native oxide of tungsten, modeled as amorphous WO3 with 4.1 OH per nm², reaction O-H* + MoCl5 → O-MoCl4* + HCl at a full inhibitor layer of (dimethylamino)trimethylsilane (bound by SiMe3(NMe2) + H* → SiC3H9* + C2H7N; 2.7 per nm²), less one molecule per cell,, 1.46 nm² cell by rev-vdW-DF2//r²SCAN+rVV10 (remark: not checked against measurements; from a constrained structure, not a true saddle; may be too low, as electrons probably enter the slab's coarsely sampled conduction band; one patch of a glass that a learned potential made) => ETS relative to the separated reactants 0.77 eV, transition-state energy relative to the adsorbed state 1.48 eV, ETS(inhibited) − ETS(uninhibited), each at its best site 0.87 eV
gas-phase reaction MoOF4 + Si(OH)2(OSiH3)2 → MoO(OSi(OH)(OSiH3)2)F3 + HF, second reactant: a molecular model of a geminal silanol; surface modeled: silica by ωB97X-D3(BJ) (remark: the new group bends back onto the metal, which a surface may not allow) => interatomic distance R(Mo-O) of the newly created bond in the first product 1.87 Å, MBO of the newly formed Mo–O bond in product 1 0.96, first product's Hirshfeld charge on molybdenum 1.05 e
Ta3N5 in Cmcm, Y on Ta's site, on the 4c site with 6 N neighbours at a mean 2.08 Å by HSE06 hybrid DFT (remark: this charge state isn't settled) => nearest-neighbour Y–N distance, charge state +4 2.23 Å, Y off-site displacement, q = +4 2.36 Å, nearest-neighbour Y–N distance, charge state +3 2.19 Å, Y off-site displacement, q = +3 0.18 Å, nearest-neighbour Y–N distance, charge state +2 2.28 Å, Y off-site displacement, q = +2 0.26 Å
low-density a-InGaZnO4 (ρ = 5.53 g/cm³), nearest metal to an H on metal at an O vacancy holding two H (charge 0) by r2SCAN meta-GGA (remark: such values missed their lab check; a learned potential made the glass; some sites include a lasting rearrangement of the glass) => magnitude of the ⁶⁷Zn quadrupole coupling constant C_Q, averaged over 4 sites where the metal is Zn 21.1 MHz, smallest absolute ⁶⁷Zn quadrupole coupling constant C_Q among 4 sites occupied by Zn 6.4 MHz, greatest magnitude of C_Q = e²qQ/h for ⁶⁷Zn among 4 sites where the species is Zn 46.4 MHz, spread (1 s.d.) in the absolute value of the nuclear quadrupole coupling constant C_Q of ⁶⁷Zn among 4 sites where the atom is zinc 17.5 MHz, mean absolute ⁷¹Ga quadrupolar coupling constant C_Q over 6 sites where that atom is Ga 14.2 MHz, minimum absolute ⁷¹Ga quadrupolar coupling constant C_Q among 6 sites where that atom is Ga 7.2 MHz